Simulation summary

formula & space group & theory & result \\
\hline
Sc₄NbP₅ & Immm & r2SCAN meta-GGA & mass per unit volume 3.922 g/cm³; mean nearest-neighbour distance 2.608 angstrom; cell length a 3.711 angstrom; lattice constant b 5.234 angstrom; cell length c 18.64 angstrom; Nb-site bond length averaged over the 6 nearest neighbours 2.596 angstrom \\
LuAlSi₂ & P-3m1 & DFT (PBEsol) & mass per unit volume 5.853 g/cm³; mean nearest-neighbour distance 2.546 angstrom; cell length a 4.103 angstrom; cell length c 10.05 angstrom; Lu-site bond length averaged over the 12 nearest neighbours 3.028 angstrom \\
Hf₂Rh₂Zn & P4/mbm & r2SCAN meta-GGA & mass per unit volume 11.98 g/cm³; mean nearest-neighbour distance 2.669 angstrom; cell length a 7.372 angstrom; cell length c 3.205 angstrom; Rh-site bond length averaged over the 9 nearest neighbours 2.755 angstrom \\
Fe₃MnNi₈ & C2/m & DFT (PBEsol) & mass per unit volume 8.908 g/cm³; mean nearest-neighbour distance 2.454 angstrom; cell length a 8.573 angstrom; lattice constant b 4.953 angstrom; cell length c 6.077 angstrom; β (conventional cell) 90.32 ° \\